bare θ-TaN(0001), ending in Ta, surface Ta atom (bonded to 3 N, and to Si and Cl of the adsorbate; level with the adsorbate-free surface's top heavy atom) beside reacted SiMe3Cl (split into C2H6Si (on Ta), CH3 (on Ta) and Cl (on Ta)), coverage 1.12 per nm² / PBEsol ΔSCF on r2SCAN+rVV10 geometries (remark: its lab check passed, but had no case like this; the surface is metastable, as it has a lower form; other products may be lower) / Ta 4f7/2 CLS relative to the substrate component: -0.67 eV